Rb$_{2}$PdC$_{2}$ (space group P$\bar{3}$m1), biaxial ε$_{∥}$ = -1.5%, (0001) plane / DFT (PBE) / strain normal to the (0001) plane: 0.141 %
magnesium monoxide (space group R$\bar{3}$m), biaxial ε$_{∥}$ = +1.5%, (0001) plane / DFT (PBEsol) / strain normal to the (0001) plane: -0.401 %
HfZrNbS$_{6}$ (space group P3m1), biaxial ε$_{∥}$ = -2.4%, (0001) plane / PBE+D3(BJ) / strain normal to the (0001) plane: 0.722 %
ordered Sn$_{0.25}$Si$_{0.25}$Ge$_{0.5}$ (space group P31m), biaxial ε$_{∥}$ = +3%, (0001) plane / DFT (PBEsol) / strain normal to the (0001) plane: -0.972 %
Hf$_{3}$SSe$_{5}$ (space group R3), biaxial ε$_{∥}$ = +1%, (0001) plane / r²SCAN+D3(BJ) / strain normal to the (0001) plane: -0.444 %
Co$_{2}$Al$_{5}$ (space group P6$_{3}$/mmc), biaxial ε$_{∥}$ = +1.6%, (0001) plane / DFT (PBEsol) / strain normal to the (0001) plane: -0.759 %
ordered Ta$_{0.5}$Nb$_{0.5}$S$_{2}$ (space group P$\bar{6}$m2), biaxial ε$_{∥}$ = +2.4%, (0001) plane / rVV10 / strain normal to the (0001) plane: -1.298 %
HfTa$_{2}$Nb$_{2}$C$_{5}$ (space group R$\bar{3}$m), biaxial ε$_{∥}$ = -1.5%, (0001) plane / DFT (PBE) / strain normal to the (0001) plane: 1.014 %